Simulation summary

Crystal	Space group	Functional	Energy of mixing from Ga2NP and Al2NP in the Cm structure [meV/atom]
GaAl₇N₄P₄	P1	HSE06	17.98